DFT results

AuScS<sub>2</sub> (gold scandium sulfide) (P2/c) was studied in DFT-r2SCAN, where its electron effective mass m* equals 0.55 mₑ.
Within r2SCAN+rVV10, PdBi2 (I4/mmm) is found to have a Pd 4d PDOS at E<sub>F</sub> (states/eV/Pd atom) of 0.24, a Bi 6s PDOS at E<sub>F</sub> (states/eV/Bi atom) of 0.032 and a Bi 6p PDOS at E<sub>F</sub> (states/eV/Bi atom) of 0.44.
Within DFT-r2SCAN, intermetallic Rb<sub>4</sub>ZnBi<sub>2</sub> (R-3m) is found to have a non-SOC r2SCAN band gap of 0.81 eV.
Nb<sub>2</sub>Rh<sub>5</sub>Si (niobium rhodium silicide) (Pbam) was studied in DFT-r2SCAN, where its product of resistivity and electron mean free path along the least favourable axis equals 19.7 ×10⁻¹⁶ Ω m².
Pu<sub>2</sub>BrCl<sub>4</sub> (R-3m) was studied in r2SCAN+U, where its volume per atom equals 29.7 Å^3/atom.
Within DFT-r2SCAN, Ca2Rh4ZnGe3 (P-4m2) is found to have a rigidity modulus of 39.3 GPa, an elastic modulus (E) of 107 GPa, a Poisson's ratio of 0.36, a ρ of 7.27 g/cm³, a K of 126 GPa and an elastic anisotropy (universal index) of 0.22.
Within DFT-r2SCAN, Au<sub>5</sub>As (gold arsenide) (P4/mmm) is found to have an imaginary part of the dielectric constant due to interband transitions at 3 eV of 9.3 and an imaginary part of the dielectric constant due to interband transitions at 5 eV of 6.2.
Within r2SCAN+rVV10, BaOs<sub>2</sub>O<sub>8</sub> (barium osmium oxide) (C2/m) is found to have an electric field gradient V<sub>zz</sub> at Ba of -13.4 ×10²¹ V/m², an EFG asymmetry parameter η at the Ba site of 0.18, a magnitude of the Ba quadrupole coupling constant of 76.2 MHz and a position of the highest-frequency peak in the barium NQR spectrum of 38.3 MHz.
Within DFT-r2SCAN, CaLaNi2Al4 (Amm2) is found to have an imaginary part of the dielectric constant due to interband transitions at 0.5 eV of 70, an imaginary part of the dielectric constant due to interband transitions at 0.75 eV of 35, an imaginary part of the dielectric constant due to interband transitions at 1 eV of 24, an imaginary part of the dielectric constant due to interband transitions at 1.25 eV of 23, an imaginary part of the dielectric constant due to interband transitions at 1.5 eV of 16 and an imaginary part of the dielectric constant due to interband transitions at 2 eV of 16.
Mn<sub>4</sub>AuGaC<sub>2</sub> (manganese gold gallium carbide) (P-6m2) was studied in DFT-r2SCAN, where its Mn 3d PDOS at E<sub>F</sub> (states/eV/Mn atom) equals 0.22, its Au 5d PDOS at E<sub>F</sub> (states/eV/Au atom) equals 0.023, its Ga 4s PDOS at E<sub>F</sub> (states/eV/Ga atom) equals 0.005, its Ga 4p PDOS at E<sub>F</sub> (states/eV/Ga atom) equals 0.041 and its C 2p PDOS at E<sub>F</sub> (states/eV/C atom) equals 0.049.
Within r2SCAN+rVV10, CsC4O3SF9 (P21) is found to have a conduction-band effective mass along b of 2.6 mₑ, a conduction-band effective mass at 13° from the a axis of 3.1 mₑ and a m<sub>e</sub>* at 13° from the ab-plane normal of 7.0 mₑ.
intermetallic Sc<sub>6</sub>CoGa<sub>2</sub> (P-62m) was studied in DFT-r2SCAN, where its volume per atom equals 20.4 Å^3/atom.